Calculations on the recoil ejection of Ge from the surface of Ge(100)-(2×1), with one H on each dimer atom (kick along the outward normal to the Ge atom, which has 4 Ge-Ge bonds to the surface and lies 2.72 Å below the highest atom, 1.28 nm² cell at 0 K) with r2SCAN molecular dynamics (remark: not checked against measurements) yield an estimated outward kinetic energy Ek retained by the germanium atom after ejection by a recoil of 10.96 eV of 0.22 eV.